First-principles data

ScCl2 (space group P-3m1) by r2SCAN+rVV10, from the optical spectrum => conduction-electron plasma energy 3.60 eV
Li9Hg (space group R-3m) by r2SCAN, from the optical spectrum => conduction-electron plasma energy 5.60 eV
Y2MgGa2 (space group P4/mbm) by r2SCAN, from the optical spectrum => conduction-electron plasma energy 3.22 eV
YCu2Al (space group Fm-3m) by r2SCAN, from the optical spectrum => conduction-electron plasma energy 4.98 eV